Calculated properties

crystal & space group & system & functional & remark & formation energy E$_f$ [eV] \\
\hline
Y$_3$GaO & Pm$\bar{3}$m & neutral yttrium monovacancy (V$_{Y}$), 40-site supercell, all Δμ = 0 relative to the elemental phases & r2SCAN & - & 0.4 \\
MgPb2SSe2 & P3m1 & neutral Mg vacancy, 24-atom cell, from the pure elements & r2SCAN+rVV10 & doubtful: it includes the strain energy of another functional's geometry & 3.9 \\
TiWAlC & P$\bar{6}$m2 & neutral aluminum monovacancy (V$_{Al}$) (next to 6 Al and 6 W), 32-site supercell, all Δμ = 0 relative to the elemental phases & PBEsol & - & 2.3 \\
Hg4Se3Te & Pmn21 & neutral Se-on-Te antisite, 32-atom cell, from the pure elements & r2SCAN & - & -0.1 \\
CsKAgSb & Ama2 & neutral potassium monovacancy (V$_{K}$), 32-site supercell, all Δμ = 0 relative to the elemental phases & HSE06 & doubtful: it includes the strain energy of another functional's geometry & 1.6 \\
MgCu$_9$In$_2$ & C2/m & neutral copper monovacancy (V$_{Cu}$) (site 2 of 3), 36-site supercell, all Δμ = 0 relative to the elemental phases & r2SCAN & - & 1.0 \\
Sc$_3$HfCo$_4$ & Pmmm & neutral scandium monovacancy (V$_{Sc}$) (8-fold site), 32-site supercell, all Δμ = 0 relative to the elemental phases & PBEsol & - & 3.4 \\
Cs$_2$Au$_2$SnS$_4$ & Fddd & neutral interstitial hydrogen atom (H$_{i}$), 36-site supercell, all Δμ = 0 relative to the elemental phases & r2SCAN & - & 1.1 \\
Ba$_2$AuO$_2$I & R$\bar{3}$m & neutral gold monovacancy (V$_{Au}$), 24-site supercell, all Δμ = 0 relative to the elemental phases & SevenNet-0 (machine-learned potential) & - & 1.1 \\
CaRh$_2$GaGe & I4mm & neutral antisite rhodium on the germanium sublattice (Rh$_{Ge}$), 25-site supercell, all Δμ = 0 relative to the elemental phases & r2SCAN+rVV10 & - & 2.3 \\
BaBr$_2$ (barium dibromide) & P31m & neutral interstitial hydrogen atom (H$_{i}$), 27-atom cell, Br-rich growth conditions & PBEsol & - & 2.1 \\
HfV$_3$C$_4$ & R$\bar{3}$m & neutral antisite hafnium on the vanadium sublattice (Hf$_{V}$) (site 1 of 2), 32-site supercell, all Δμ = 0 relative to the elemental phases & HSE06 & doubtful: it includes the strain energy of another functional's geometry & -0.5 \\